{"formula": "ZnSnSCl2", "sg": "Cmcm", "case": "-0.8% uniaxial strain along [001]", "xc": "rev-vdW-DF2", "ΔE vs. the undeformed cell [meV per atom]": 0.214, "axial stress under uniaxial loading (tensile positive) [GPa]": -0.354}
{"formula": "AgGa2PSe2", "sg": "I-4m2", "case": "+1% biaxial strain in the (001) plane, other dimensions held", "xc": "DFT-PBEsol", "ΔE vs. the undeformed cell [meV per atom]": 1.772, "avg. in-plane stress (+ = tension) [GPa]": 1.351}
{"formula": "SnGe4SiN8", "sg": "Pm", "case": "shear strain of +3.6% between the [100] and [010] directions", "xc": "DFT-PBEsol", "ΔE vs. the undeformed cell [meV per atom]": 2.593, "shear stress [GPa]": 1.766}
{"formula": "Y3La5Sb8", "sg": "R-3m", "case": "(0001)-plane biaxial strain: +2.25%, cell clamped out of plane", "xc": "DFT-PBEsol", "ΔE vs. the undeformed cell [meV per atom]": 12.52, "avg. in-plane stress (+ = tension) [GPa]": 2.755}
{"formula": "SnMg3Se2Te2", "sg": "R3m", "case": "-2.4% isotropic strain within the (11-20) plane", "xc": "DFT-PBEsol", "ΔE vs. the undeformed cell [meV per atom]": 9.455, "avg. in-plane stress (+ = tension) [GPa]": -2.639}
{"formula": "lead(II) telluride", "sg": "P63/mmc", "case": "under uniaxial strain of -1% in the [0001] direction", "xc": "WC", "ΔE vs. the undeformed cell [meV per atom]": 0.438, "axial stress under uniaxial loading (tensile positive) [GPa]": -0.406}
{"formula": "ZnCd7SeTe7", "sg": "R3m", "case": "+2% isotropic strain within the (0001) plane", "xc": "DFT (r2SCAN)", "ΔE vs. the undeformed cell [meV per atom]": 5.669, "avg. in-plane stress (+ = tension) [GPa]": 1.438}
{"formula": "α-beryllia", "case": "shear strain of +3.6% between the [11-20] and [1-100] directions", "xc": "DFT (r2SCAN)", "ΔE vs. the undeformed cell [meV per atom]": 4.618, "shear stress [GPa]": 5.979}